DFT (PBEsol) gives Ni substituting for Si (next to 3 Co, 6 Ru and 2 Si) in RuCoSi (P-62m) (1 in 9) an electronic density of states near the Fermi level (within about 0.4 eV) of 1.125 states/eV per atom, a spin polarization near the Fermi level of -25.22 %, a total magnetic moment per cell of 13.54 Bohr magnetons and a maximum local spin moment of 1.328 Bohr magnetons.